In the lab, unstrained BaSe (Fm-3m) shows a static permittivity of 10.7. According to DFT-r2SCAN, rock-salt BaSe [Fm-3m] (+3.6% uniaxial strain along [111]) has an ε(0) of 12.8.